Calculated properties

Calculations on a 2D sheet of ReMo₂S₅Se (ε = +2% along the shortest lattice translation, zero transverse strain) with WC yield a density of states N(E) averaged over approximately EF ± 0.2 eV of 0.427 states/eV per atom.